Calculated properties

r2SCAN ΔSCF on r2SCAN+rVV10 geometries predicts that a surface In atom (bonded to 4 F and 2 O; 1.3 Å below the surface's top heavy atom) of fluorinated cubic In2O3(111) (bixbyite structure, θ_F = 10.1 nm⁻²) (remark: its lab check passed, but had no case like this; one of several forms of this termination) has a core-level In 3d5/2 binding-energy shift (relative to the substrate's own line) of 1.15 eV, an initial-state part of the In 3d5/2 shift (relative to the substrate's own line) of 0.68 eV and a final-state (screening) part of the In 3d5/2 shift (relative to the substrate's own line) of 0.47 eV.

r2SCAN ΔSCF on r2SCAN+rVV10 geometries predicts that a surface In atom (bonded to 6 O; 3.7 Å below the adsorbate-free surface's top heavy atom) beside reacted InEt3 (split into C4H10In (on O) and C2H5 (on In)) on clean amorphous InGaZnO4 surface (adsorbed at a surface density of 0.86 × 10¹⁴ per cm²) (remark: its lab check passed, but had no case like this; one small patch, and a learned potential made the glass; other products may be lower) has a core-level In 3d5/2 binding-energy shift (relative to the substrate's own line) of 0.10 eV, an initial-state part of the In 3d5/2 shift (relative to the substrate's own line) of 0.16 eV and a final-state (screening) part of the In 3d5/2 shift (relative to the substrate's own line) of -0.06 eV.